Computed values

self-trapped holes (a peroxide at charge +2) in amorphous In-Ga-Zn oxide (In:Ga:Zn = 1:1:2); HSE06 (relaxed in HSE06) (remark: a learned potential made the glass; not checked against measurements, and a related check on crystals missed); standard deviation over sites at the top of the valence band of the effective correlation energy U: 0.30 eV
amorphous phase of Hf2Si2O5N2, reaction Si-O + HCl → Si-Cl + H-O of one molecule with one Si-O bond, at one 1.61 Å bond picked for a low transition state, with the attacked Si bonded to 3 O and 1 N, and the leaving O to 2 Si at an angle of 176° to the bond; rev-vdW-DF2 on r²SCAN+rVV10 geometries (remark: the same calculation in r2SCAN+rVV10 missed its lab check on reaction energies; a learned potential made the glass; the search is unsure in glasses with a metal; the attacked bond doesn't fully break); reaction energy relative to the gas-phase molecule and the pristine glass (negative = exothermic): 0.35 eV